Calculated properties

| formula | space group | case | functional | theoretical band gap [eV] | experiment |
|---|---|---|---|---|---|
| rhombohedral HfV2C2 | No. 166 | - | MS-PBEl | 0.00 | - |
| TaSn2 | Fddd | - | HSE06 | 0.00 | - |
| BaMgC2N4 | R-3m | - | evGW0@r2SCAN | 4.32 | - |
| Ga5Al3TeSe7 | P3m1 | -0.75% biaxial strain in the (0001) plane | HSE06+D3 | 1.08 | - |
| zinc-blende CdSe | F-43m | +1.6% biaxial strain in the (110) plane | GW (G0W0 from HSE06) | 1.70 | unstrained CdSe (zincblende, F-43m): band gap 1.67 eV |
| tetragonal Ce2CoNiN | No. 123 | - | LDA | 0.00 | - |
| trigonal CdAl2SnO6 | No. 164 | -2% biaxial strain parallel to (0001) | PBEsol+D3 | 0.00 | - |
| triclinic C13H12N2O2 | No. 2 | - | LDA | 2.07 | - |
| CrCu7 | Fm-3m | - | r2SCAN | 0.00 | - |
| trigonal NbWMoS6 | No. 156 | [11-20] axis strained uniaxially by -1.5% | HSE06+D3(BJ) | 0.00 | - |
| trigonal Sc3UCo6Ge2 | No. 156 | +2% biaxial strain parallel to (0001) | HISS | 0.00 | - |
| tetragonal TiNbCu4Al2 | No. 123 | - | MS0 | 0.00 | - |